amorphous InGaZnO4 of low density (5.53 g/cm³), Zn atom (neighbours O at 1.94, 2.15 and 2.26 Å; H at 1.62 Å; nearest metal Zn at 2.80 Å; 1.34 Å from the defect) at an O vacancy holding one H (charge 0; as H on metal; the missing O was bonded to 1 In and 2 Zn; nearest metals Zn at 1.3 Å, Zn at 2.1 Å, In at 2.1 Å, Ga at 3.1 Å and Zn at 3.7 Å)
functional: r²SCAN
remark: a learned potential made the glass; it may ionize in a larger cell; this form is never the stable one in HSE06
s-projected atomic spin population (PAW sphere): 0.015 electrons
atomic p spin population (PAW sphere): 0.027 electrons
d-orbital spin population in the atom's PAW sphere: 0.014 electrons